DFT results

[DFT-LDA] Li2GeBr4 in I4/mmm, no. 139: effective mass of electrons = 0.17 m_0
[r2SCAN+rVV10] C6H3F5O3Se in P-1, no. 2: calculated band gap Eg = 3.78 eV
[GGA-PBEsol] Cu4Ag5 in I4/mmm, no. 139: N(E) within ~0.2 eV of EF = 0.276 states/eV per atom
[TM] Sn2H2Cl4 in P2_1/c, no. 14, pressure: 2 GPa: calculated band gap Eg = 3.34 eV